## AlFeGe (I4mm), substitutional arsenic impurity at the germanium site, 1 in every 9 substituted
r2SCAN results
electronic density of states near the Fermi level (within about 0.4 eV): 0.192 states/eV per atom
spin polarization near E_F: 85.69 %
net μ_spin per cell: 10 μ_B
maximum local spin moment: 1.457 μ_B